{"formula": "MoPt2Si3", "sg": "Pmc21", "xc": "r2SCAN", "mean Bader charge (Mo) [e]": 0.36, "mean Bader charge (Pt) [e]": -1.25, "mean Bader charge (Si) [e]": 0.71}
{"formula": "HMn3O6", "sg": "Cm", "xc": "r2SCAN+U", "mean Bader charge (Mn) [e]": 1.98, "mean Bader charge (O) [e]": -1.10, "mean Bader charge (H) [e]": 0.64}
{"formula": "Ga4MgMnSe8", "sg": "P-4", "xc": "r2SCAN+rVV10", "mean Bader charge (Mg) [e]": 1.64, "mean Bader charge (Mn) [e]": 1.13, "mean Bader charge (Ga) [e]": 1.08, "mean Bader charge (Se) [e]": -0.88}
{"formula": "C9H7AgBF4N7", "sg": "P21/m", "xc": "r2SCAN+rVV10", "mean Bader charge (Ag) [e]": 0.65, "mean Bader charge (B) [e]": 2.52, "mean Bader charge (C) [e]": 0.71, "mean Bader charge (N) [e]": -1.03, "mean Bader charge (H) [e]": 0.16, "mean Bader charge (F) [e]": -0.86}